Simulation summary

At the r²SCAN-D4//ωB97X-D3(BJ) level, the gas-phase ligand exchange Ni(dmap)2 + Si2H6 → NiH(dmap) + CH3N(CH3)CH2CH(CH3)OSiH2SiH3 (dmap: 1-dimethylamino-2-propoxide) (remark: not checked against measurements) shows a molar reaction enthalpy ΔrH at T = 298 K of 98.9 kJ/mol.
According to r²SCAN-D4//ωB97X-D3(BJ), the gas-phase ligand exchange PtH(CH3)2Cp + SiH4 → PtH2(CH3)Cp + SiH3CH3 (remark: not checked against measurements) has a molar reaction enthalpy ΔrH at T = 298 K of -61.2 kJ/mol.
At the ωB97M-V//ωB97X-D3(BJ) level, the gas-phase ligand exchange Mo((CH3)3CN)2(N(CH3)2)2 + SiH2Cl2 → Mo((CH3)3CN)2(N(CH3)2)Cl + SiH2ClN(CH3)2 (remark: not checked against measurements) shows a molar reaction enthalpy ΔrH at T = 298 K of -56.6 kJ/mol, a molar Gibbs energy change on reaction at 100 °C and a pressure of 1 bar of -58.1 kJ/mol, a molar Gibbs energy change on reaction at 200 °C and a pressure of 1 bar of -58.7 kJ/mol, a molar Gibbs energy change on reaction at 300 °C and a pressure of 1 bar of -59.2 kJ/mol and a molar Gibbs energy change on reaction at 400 °C and a pressure of 1 bar of -59.7 kJ/mol.
According to CCSD(T)//ωB97X-D3(BJ), the bimolecular gas-phase exchange MoH(O)2I + SiH4 → MoH2(O)2 + SiH3I (remark: not checked against measurements) has a molar reaction enthalpy ΔrH at T = 298 K of 83.6 kJ/mol.
According to r²SCAN-D4//ωB97X-D3(BJ), the gas-phase formation of GeCl3NHN(CH3)2 and HCl from GeCl4 and (CH3)2NNH2 by protonolysis has a molar reaction enthalpy ΔrH at T = 298 K of 31.9 kJ/mol.
At the PBE0-D3(BJ)//ωB97X-D3(BJ) level, the gas-phase ligand exchange Al(CH3)2Cl + Al(N(CH3)2)3 → Al(N(CH3)2)(CH3)Cl + Al(N(CH3)2)2(CH3) (remark: not checked against measurements) shows a molar reaction enthalpy ΔrH at T = 298 K of -12.5 kJ/mol.
At the PW6B95-D3(BJ)//ωB97X-D3(BJ) level, the gas-phase oxygen transfer RuCl4 + N2O → RuOCl4 + N2 (remark: the same calculation in ωB97M-V missed its lab check on transition metals' reaction enthalpies; a ground state's spin is unsure) shows a molar reaction enthalpy ΔrH at T = 298 K of -107.5 kJ/mol.
At the PBE0-D3(BJ)//ωB97X-D3(BJ) level, the gas-phase protolysis NbH3Cp2 + HI → NbH2Cp2I + H2 (remark: the same calculation in ωB97M-V missed its lab check on transition metals' reaction enthalpies) shows a molar reaction enthalpy ΔrH at T = 298 K of -96.2 kJ/mol.
According to PW6B95-D3(BJ)//ωB97X-D3(BJ), the gas-phase silylation Mo(CH2CHCH2)Cp(CO)2 + SiH2Cl2 → Mo(SiHCl2)Cp(CO)2 + CH3CHCH2 (remark: not checked against measurements; an atom bridges the metal and another atom in the product) has a molar reaction enthalpy ΔrH at T = 298 K of -0.8 kJ/mol.
At the CCSD(T)//ωB97X-D3(BJ) level, the gas-phase protolysis MoCl4 + PH3 → Mo(PH2)Cl3 + HCl (remark: the same calculation in ωB97M-V missed its lab check on transition metals' reaction enthalpies) shows a molar reaction enthalpy ΔrH at T = 298 K of 58.2 kJ/mol.
At the PW6B95-D3(BJ)//ωB97X-D3(BJ) level, the bimolecular gas-phase exchange In(C2H5)F2 + Zn(C2H5)2 → In(C2H5)2F + Zn(C2H5)F (remark: not checked against measurements) shows a molar reaction enthalpy ΔrH at T = 298 K of -34.7 kJ/mol.
At the PW6B95-D3(BJ)//ωB97X-D3(BJ) level, the bimolecular gas-phase exchange HfH(CH3O)3 + AlH3 → HfH2(CH3O)2 + AlH2(CH3O) (remark: not checked against measurements) shows a molar reaction enthalpy ΔrH at T = 298 K of 48.2 kJ/mol.
At the PBE0-D3(BJ)//ωB97X-D3(BJ) level, the formation of RhH(CH2CHCH2)(SiH3)(CO)2 from Rh(CH2CHCH2)(CO)2 and SiH4 by gas-phase oxidative addition (remark: the same calculation in ωB97M-V missed its lab check on transition metals' reaction enthalpies) shows a molar reaction enthalpy ΔrH at T = 298 K of -18.5 kJ/mol.
According to PW6B95-D3(BJ)//ωB97X-D3(BJ), the gas-phase formation of Mo(CH3CH2O)F5 and HF from MoF6 and CH3CH2OH by protonolysis (remark: the same calculation in ωB97M-V missed its lab check on transition metals' reaction enthalpies) has a molar reaction enthalpy ΔrH at T = 298 K of -43.0 kJ/mol.
According to PW6B95-D3(BJ)//ωB97X-D3(BJ), the gas-phase protolysis W(NH2)3Cl2 + NH3 → W(NH2)4Cl + HCl (remark: the same calculation in ωB97M-V missed its lab check on transition metals' reaction enthalpies; strong spin-orbit coupling is left out) has a molar reaction enthalpy ΔrH at T = 298 K of 57.6 kJ/mol.
At the PBE0-D3(BJ)//ωB97X-D3(BJ) level, the bimolecular gas-phase exchange MoO2Br2 + Ga(CH3)3 → MoO2(CH3)Br + Ga(CH3)2Br (remark: not checked against measurements) shows a molar reaction enthalpy ΔrH at T = 298 K of -34.3 kJ/mol.
According to CCSD(T)//ωB97X-D3(BJ), the abstraction reaction MoI4 + CH3 → MoI3 + CH3I in the gas phase (remark: the same calculation in ωB97M-V missed its lab check on transition metals' reaction enthalpies) has a molar reaction enthalpy ΔrH at T = 298 K of -13.2 kJ/mol.
At the ωB97M-V//ωB97X-D3(BJ) level, the gas-phase silylation Ir(hfac)(CO)2 + Si2H6 → Ir(SiH3)(CO)2 + SiH3OC(CF3)(CHC(CF3)(O)) (hfac: hexafluoroacetylacetonate) (remark: not checked against measurements) shows a molar reaction enthalpy ΔrH at T = 298 K of 77.7 kJ/mol, a molar Gibbs energy change on reaction at 100 °C and a pressure of 1 bar of 59.9 kJ/mol, a molar Gibbs energy change on reaction at 200 °C and a pressure of 1 bar of 55.6 kJ/mol, a molar Gibbs energy change on reaction at 300 °C and a pressure of 1 bar of 51.3 kJ/mol and a molar Gibbs energy change on reaction at 400 °C and a pressure of 1 bar of 47.1 kJ/mol.
According to ωB97M-V//ωB97X-D3(BJ), the gas-phase reaction of Ta((CH3)3CN)(N(CH3)2)3 with SiHCl3 giving Ta((CH3)3CN)(N(CH3)2)2(SiCl3) and HN(CH3)2 (remark: not checked against measurements) has a molar reaction enthalpy ΔrH at T = 298 K of 45.8 kJ/mol, a molar Gibbs energy change on reaction at 100 °C and a pressure of 1 bar of 38.6 kJ/mol, a molar Gibbs energy change on reaction at 200 °C and a pressure of 1 bar of 37.7 kJ/mol, a molar Gibbs energy change on reaction at 300 °C and a pressure of 1 bar of 37.1 kJ/mol and a molar Gibbs energy change on reaction at 400 °C and a pressure of 1 bar of 36.7 kJ/mol.
At the CCSD(T)//ωB97X-D3(BJ) level, the gas-phase formation of Nb(OH)2F3 and HF from Nb(OH)F4 and H2O by protonolysis (remark: the same calculation in ωB97M-V missed its lab check on transition metals' reaction enthalpies) shows a molar reaction enthalpy ΔrH at T = 298 K of 26.5 kJ/mol.
At the ωB97M-V//ωB97X-D3(BJ) level, the gas-phase protolysis TaH3Cp2 + HCOOH → TaH3(HCOO)Cp + CpH (remark: this method missed its lab check on transition metals' reaction enthalpies) shows a molar reaction enthalpy ΔrH at T = 298 K of 78.6 kJ/mol, a molar Gibbs energy change on reaction at 100 °C and a pressure of 1 bar of 66.3 kJ/mol, a molar Gibbs energy change on reaction at 200 °C and a pressure of 1 bar of 63.2 kJ/mol, a molar Gibbs energy change on reaction at 300 °C and a pressure of 1 bar of 60.0 kJ/mol and a molar Gibbs energy change on reaction at 400 °C and a pressure of 1 bar of 56.8 kJ/mol.
According to CCSD(T)//ωB97X-D3(BJ), the gas-phase formation of In(CH3S)Cl2 and HCl from InCl3 and CH3SH by protonolysis has a molar reaction enthalpy ΔrH at T = 298 K of 15.3 kJ/mol.
At the CCSD(T)//ωB97X-D3(BJ) level, the bimolecular gas-phase exchange SiBr4 + Al(C2H5)3 → SiBr3CH2CH3 + Al(C2H5)2Br (remark: not checked against measurements) shows a molar reaction enthalpy ΔrH at T = 298 K of -127.2 kJ/mol.
According to PBE0-D3(BJ)//ωB97X-D3(BJ), the gas-phase oxidative addition RhCl3 + GeH4 → RhH(GeH3)Cl3 (remark: the same calculation in ωB97M-V missed its lab check on transition metals' reaction enthalpies; a ground state's spin is unsure; a species has a lower, rearranged form) has a molar reaction enthalpy ΔrH at T = 298 K of -92.0 kJ/mol.
At the ωB97M-V//ωB97X-D3(BJ) level, the gas-phase oxidative addition Cu(hfac) + CH3OH → CuH(CH3O)(hfac) (hfac: hexafluoroacetylacetonate) (remark: this method missed its lab check on transition metals' reaction enthalpies; a species has a lower, rearranged form) shows a molar reaction enthalpy ΔrH at T = 298 K of 126.9 kJ/mol, a molar Gibbs energy change on reaction at 100 °C and a pressure of 1 bar of 189.5 kJ/mol, a molar Gibbs energy change on reaction at 200 °C and a pressure of 1 bar of 206.9 kJ/mol, a molar Gibbs energy change on reaction at 300 °C and a pressure of 1 bar of 224.1 kJ/mol and a molar Gibbs energy change on reaction at 400 °C and a pressure of 1 bar of 241.2 kJ/mol.
At the CCSD(T)//ωB97X-D3(BJ) level, the gas-phase reaction of Al(CH3CH(CH3)O)(CH3)2 with PH3 to form Al(CH3CH(CH3)O)(CH3)(PH2) and CH4 shows a molar reaction enthalpy ΔrH at T = 298 K of -48.6 kJ/mol.
At the PW6B95-D3(BJ)//ωB97X-D3(BJ) level, the gas-phase protolysis Ir(MeCp)(cod) + N2H4 → Ir(NH2NH)(cod) + MeCpH (MeCpH: 1-methylcyclopentadiene, cod: 1,5-cyclooctadiene) (remark: the same calculation in ωB97M-V missed its lab check on transition metals' reaction enthalpies) shows a molar reaction enthalpy ΔrH at T = 298 K of 145.8 kJ/mol.
At the r²SCAN-D4//ωB97X-D3(BJ) level, the gas-phase oxidative addition CoCl2 + H2O → CoH(OH)Cl2 (remark: the same calculation in ωB97M-V missed its lab check on transition metals' reaction enthalpies; a species has a lower, rearranged form) shows a molar reaction enthalpy ΔrH at T = 298 K of 140.6 kJ/mol.
According to r²SCAN-D4//ωB97X-D3(BJ), the gas-phase formation of InCl3 and HF from InCl2F and HCl by protonolysis has a molar reaction enthalpy ΔrH at T = 298 K of -50.1 kJ/mol.
According to CCSD(T)//ωB97X-D3(BJ), the bimolecular gas-phase exchange ZrF4 + BCl3 → ZrClF3 + BCl2F (remark: not checked against measurements) has a molar reaction enthalpy ΔrH at T = 298 K of -38.5 kJ/mol.
At the PW6B95-D3(BJ)//ωB97X-D3(BJ) level, the gas-phase ligand exchange HfHCl3 + BH3 → HfH2Cl2 + BH2Cl (remark: not checked against measurements) shows a molar reaction enthalpy ΔrH at T = 298 K of 110.6 kJ/mol.
At the CCSD(T)//ωB97X-D3(BJ) level, the gas-phase abstraction AlH(CH3)2 + Br → AlH(CH2)(CH3) + HBr shows a molar reaction enthalpy ΔrH at T = 298 K of 42.4 kJ/mol.